Calculated properties

Formula, Space group, Functional, Remark, Energy of formation [eV per atom]
Al₃TiRu₂, #47, DFT-LDA, -, -0.5
In₅GaSbBi₅, #25, PBE+D3(BJ), -, 0.0
Mo₂TaN₃, #164, DFT (r2SCAN), -, -0.7
Ni₂GeNb, #59, DFT-LDA, doubtful: it includes the strain energy of another functional's geometry, -0.3